Calculated properties

- GeSi2O6 (C222, orthorhombic), +1.5% strain applied along the [001] axis: DFT (LDA) energy relative to the unstrained structure 0.766 meV/atom, uniaxial normal stress (compression negative) 1.196 GPa
- InTe (Fm-3m), -0.5% biaxial strain in the (001) plane: SevenNet-0 (machine-learned potential) energy relative to the unstrained structure 0.333 meV/atom, average in-plane stress (σxx + σyy)/2 (tensile > 0) -0.347 GPa
- Ga2NP (P3m1, trigonal), biaxially strained by -1.5% in the (0001) plane: PET-OMat-S (machine-learned potential) energy relative to the unstrained structure 4.859 meV/atom, average in-plane stress (σxx + σyy)/2 (tensile > 0) -3.246 GPa
- Ni2Ag3Cu2Ga (Pmmm), -3% biaxial strain in the (001) plane, other dimensions held: vdW-DF-cx (remark: doubtful: it includes the strain energy of another functional's geometry) energy relative to the unstrained structure -10.54 meV/atom